Simulation summary

Crystal, Space group, Theory, Calculated difference between the lowest direct and fundamental band gaps (E_dir − Eg) in DD-RSH-CAM [eV]
Bi2O3, Fd-3m, DD-RSH-CAM with spin-orbit coupling, 0.12
HgCd2Se2S, Cmc21, DD-RSH-CAM with spin-orbit coupling, 0.00